First-principles data

[r2SCAN+rVV10] bare Ru(0001), RuO4 adsorbed on a full inhibitor layer of butanethiol (bound by BuSH → C4H9S* + ½ H2; 5.7 per nm²), less one molecule per cell,, 1.57 nm² cell: shortest oxygen–ruthenium distance, from the molecule to the surface = 1.99 Å, vertical distance of the precursor's Ru above the undisturbed layer's highest heavy atom = -3.4 Å, Bader charge of the adsorbate = -1.18 e